DFT results

Crystal; Symmetry; Method; Splitting of the top two valence bands [eV]
Cd2SbAt; I-42d, no. 122; r²SCAN+rVV10; 0.00